- Ba2Pd6AlSb in R-3m, (11-20)-oriented surface, 13.7 Å film: SevenNet-0 (machine-learned potential) (remark: doubtful: the cells may differ in a second way, such as a distortion that only some of them made, so their differences needn't come from the stated change) γ_surf 0.65 J/m²
- Sr7Pd2Ag2 in Imm2, neutral strontium vacancy (VSr) (next to 3 Ag and 2 Pd), 33-atom cell: PBEsol (remark: doubtful: a label or description may not fit the structure that was computed) density of states within about 0.4 eV of the Fermi energy 0.558 states/eV per atom
- In4Ga2As5Sb in P2, aluminum atom occupying an indium lattice site (AlIn), 1 in 8: TPSSh calculated largest eigenvalue gap in the neighborhood of the Fermi level 0.495 eV, calculated electronic gap between occupied and empty levels 0.495 eV
- YMnGe in P4/nmm, (101)-oriented surface, 10.3 Å film: PBEsol calculated electronic band gap 0.00 eV
- Nb2W2SeTe7 in P3m1, bismuth atom occupying a tellurium lattice site (BiTe) (site 6 of 7), 1 in 21: PET-OMAD-S (machine-learned potential) (remark: doubtful: it includes the strain energy of another functional's geometry) substitution energy 1.18 eV
- Hf4GaN2 in P2_1/m, neutral nitrogen-on-gallium antisite defect (NGa), 28-atom cell, from the pure elements: r²SCAN+D3(BJ) (remark: doubtful: it includes the strain energy of another functional's geometry) E_f -1.11 eV
- Al4SeS5 in Cm: HSE06+D3(BJ) formation energy from the elements -1.26 eV per atom
- NiAu5 in C2/m: PET-OMat-S (machine-learned potential) (remark: without LO-TO splitting) maximum zone-center phonon frequency (no LO-TO splitting) 191 cm^-1
- IrAsTe, (010) slab, about 12 Å thick: optB86b-vdW calculated electronic band gap 0.50 eV
- Ag9Ga2Sn in P4/mmm, neutral Ag vacancy (site 4 of 4), 24-atom cell, from the pure elements: rSCAN (remark: doubtful: it includes the strain energy of another functional's geometry) E_f 0.47 eV
- ordered Hf0.75Zr0.25O2 in I-42m: SevenNet-l3i5 (machine-learned potential) volume 11.4 Å³/atom
- TiVW4N6 in Pm, neutral tungsten vacancy (Vac_W) (site 2 of 4), 24-atom cell, from the pure elements: PBEsol E_f -0.91 eV
- CaHgI2 in R-3m, (11-20)-oriented surface, 11.0 Å film: LDA calculated minimum vertical band gap 3.250 eV
- Heusler ScPd2In in Fm-3m: PBEsol density of states within about 0.4 eV of the Fermi energy 0.522 states/eV per atom
- Y2Sb in P4/nmm, (001)-oriented surface, 8.4 Å film: HSE06 density of states within about 0.2 eV of the Fermi energy 0.747 states/eV per atom
- Pd5Sn in Cmmm: PBEsol formation energy from the elements -0.37 eV per atom
- Sc6In2N in Fm-3m, neutral krypton interstitial (Kr_i), 36-atom cell: AM05 density of states within about 0.4 eV of the Fermi energy 0.824 states/eV per atom
- TiCuAl6 in Cmmm, neutral Ti vacancy, 32-atom cell, from the pure elements: HSE06 (remark: doubtful: it includes the strain energy of another functional's geometry) E_f 2.66 eV
- Mg2AgInSe4 in I-42m: HSE06 lattice constant a 6.074 Å, lattice parameter c 11.80 Å, ρ 4.480 g/cm^3, mean nearest-neighbour (NN) spacing 2.592 Å, average distance between Mg and its 4 nearest neighbours 2.578 Å
- HfRuGa in P-62m: SevenNet-l3i5 (machine-learned potential) formation energy from the elements -0.61 eV per atom
- NbW2Mo in Fm-3m, (110)-oriented surface, 6.7 Å film: SOGGA density of states within about 0.2 eV of the Fermi energy 1.108 states/eV per atom
- BaSnNb2O8 in C2/m, (100) surface, 9.0 Å film: vdW-DF3-opt2 E_vac − E_VBM 6.22 eV
- HfZrS2Se2, 2D sheet: mBEEF E_vac − E_VBM 6.52 eV
- Nb5Se4 in I4/m, rhenium atom occupying a niobium lattice site (ReNb) (7-fold site), 1 in 15: GFN1-xTB (tight binding) density of states within about 0.4 eV of the Fermi energy 1.646 states/eV per atom